Calculated properties

DFT (PBEsol) gives a germanium-on-silicon substitution (3-fold site) in scandium copper silicide (Sc₃Cu₄Si₄) (C2/m, monoclinic) (1 out of 12) an electronic density of states near the Fermi level (within about 0.4 eV) of 0.264 states/eV per atom. PET-MAD-S 1.6 (machine-learned potential) predicts that PoGa₂Se₄ (I4/m, tetragonal) has a wavenumber of the lowest-lying optical phonon at the Brillouin zone centre (negative if imaginary) of 81.08 1/cm. hybrid DFT (HSE06) gives a molybdenum-on-bismuth substitution (site 2 of 3) in scandium bismuth selenide (Sc₃Bi₂Se) (C2/m, monoclinic) (1 out of 12) an electronic density of states near the Fermi level (within about 0.4 eV) of 0.241 states/eV per atom. rev-vdW-DF2 predicts that VSeSH (Pm, monoclinic) (remark: doubtful) has a conduction-band effective mass of 0.88 m_e. r2SCAN+D3(BJ) gives a sheet of ordered Hf₀.₅Ti₀.₅SSe (Pm, monoclinic) (1L) an electron affinity χ of 5.45 eV. DFT (PBEsol) predicts that the Sr-Ca-Zn-Ga compound SrCa₂Zn₂Ga₂ (R3̄m, rhombohedral) has an atomic volume of 24.8 A^3/atom. HSE03 gives a magnesium-on-silver substitution (13-fold site) in Ag-Cu-In compound Ag₄CuIn (P4/mmm, tetragonal) (1 out of 16) (remark: doubtful) an electronic density of states near the Fermi level (within about 0.4 eV) of 0.279 states/eV per atom. hybrid DFT (HSE06) predicts that the (010) surface of Mg8Au3Sn2 (Cmmm) (13.7 Å film) (remark: doubtful: it includes the strain energy of another functional's geometry) has a surface energy per unit area of 0.84 J/m2. DFT (PBEsol) gives PtNi2Cu3 (Cm) an electronic density of states near the Fermi level (within about 0.4 eV) of 1.166 states/eV per atom. optPBE-vdW predicts that the Hf-Pt-Pd compound HfPtPd₂ (P4/mmm, tetragonal) (remark: doubtful: the average over energy may be far from the value at the Fermi level itself, and can even change the other way) has an electronic density of states near the Fermi level (within about 0.4 eV) of 0.414 states/eV per atom. hybrid DFT (HSE06) predicts that neutral antisite scandium on the hafnium sublattice (site 1 of 2) in ordered Sc₁.₅In₀.₅HfN₃ (Pm, monoclinic) (24-atom cell, μ_i = μ_i(pure element)) (remark: doubtful: it includes the strain energy of another functional's geometry) has a formation energy E_f of -0.80 eV. DFT (PBEsol) gives the Ta-Ni-Cu compound TaNi₆Cu₅ (P2/m, monoclinic) an electronic density of states near the Fermi level (within about 0.4 eV) of 0.664 states/eV per atom. r2SCAN+rVV10 predicts that a bismuth-on-tin substitution in In₂SnTeO₈ (Cmmm, orthorhombic) (1 out of 4) has a substitution energy of 2.91 eV. DFT (PBEsol) predicts that the (010) surface of Cd2SeTe (Cm) (6.7 Å film) has an ionization potential of 5.57 eV. DFT (r2SCAN) predicts that a nitrogen-on-oxygen substitution (next to 1 Al, 1 Cu and 2 In) in ordered CuIn₀.₅Al₀.₅O₂ (P2/m, monoclinic) (1 out of 16) has a substitution energy of 4.14 eV. DFT (r2SCAN) gives a (010)-oriented surface of calcium titanium nitride (CaTi₂N₃) (Immm, orthorhombic) (4.1 Å thick layer) an electronic density of states near the Fermi level (within about 0.2 eV) of 0.474 states/eV per atom. PET-OMAD-S (machine-learned potential) gives B substituting for C in Ta4ZnC2P (P-6m2) (1 in 8) a substitution energy of 0.05 eV. vdW-DF3-opt1 gives zirconium tungsten germanide (ZrWGe) (Pnma, orthorhombic) (remark: doubtful: it includes the strain energy of another functional's geometry) a ΔH_f of -0.53 eV per atom. DFT (r2SCAN) gives the Ir-Co-Pt compound Ir₂CoPt (P4mm, tetragonal) (remark: doubtful) a net magnetization of 0.41 μ_B/atom. DFT (LDA) gives the (100) ordered Ga₀.₂Al₀.₈P₀.₂As₀.₈ surface (Imm2, orthorhombic) (6.0 Å thick layer) (remark: doubtful: it includes the strain energy of another functional's geometry) a surface energy per unit area of 1.00 J/m2. PET-OMat-S (machine-learned potential) predicts that a (110)-oriented surface of Ba-Zn-Ga compound Ba₈ZnGa₂ (C2/m, monoclinic) (11.0 Å thick layer) has a surface energy per unit area of 0.28 J/m2. DFT (r2SCAN) predicts that a (010)-oriented surface of silver indium zirconium telluride (AgInZrTe₃) (P2₁/m, monoclinic) (4.1 Å thick layer) has an electron affinity χ of 4.28 eV. DFT (LDA) gives neutral boron in an interstitial position in chromium nickel telluride (CrNi₃Te₄) (P4̄3m, cubic) (32-atom host supercell) an electronic density of states near the Fermi level (within about 0.4 eV) of 0.717 states/eV per atom, a net spin magnetic moment per cell of 0.000 μB and a largest atomic spin magnetic moment of 0.000 μB. DFT (LDA) gives a vanadium-on-antimony substitution (3-fold site) in stibnite Sb₂S₃ (Pnma, orthorhombic) (doped with 12.5% vanadium) a net spin magnetic moment per cell of 2 μB and a largest atomic spin magnetic moment of 2.037 μB.